First-principles data

Q: What does ωB97M-V/SMD//B3LYP-D4 give for the intermediate formed during Si–Ge scission of the SiGe model cluster Si(GeH3)2F-GeH3 by aqueous HF (3 further explicit waters, etchant at 1 mol/L, associative path; at this point: adduct)?
A: The Si-Ge WBO (bond to leaving group) is 0.95, the intrinsic atomic orbital partial charge on the central silicon atom is 0.74 e and the IAO atomic charge on the departing Ge atom is 0.20 e.

Task: estimate the ωB97M-V/SMD//B3LYP-D4 result for the solute SiH(GeH3)(SiH3)-GeH3 in liquid H2O (prior to attack on the bond marked by the dash).
Answer: Si-Ge WBO (bond to leaving group) 0.99, intrinsic atomic orbital partial charge on the central silicon atom 0.09 e, IAO atomic charge on the departing Ge atom 0.25 e, highest occupied orbital eigenvalue εH -9.526 eV and energy of the lowest unoccupied molecular orbital (which may be diffuse) 1.182 eV

Task: estimate the ωB97M-V/SMD//B3LYP-D4 result for TS2 for aqueous Si–Ge hydrolysis of Si(GeH3)F2-GeH3 (SiGe cluster model) by H2O (3 further explicit waters, in pure water, associative path; at this point: Si-Ge breaks).
Answer: Si-Ge WBO (bond to leaving group) 0.21, intrinsic atomic orbital partial charge on the central silicon atom 1.58 e and IAO atomic charge on the departing Ge atom -0.34 e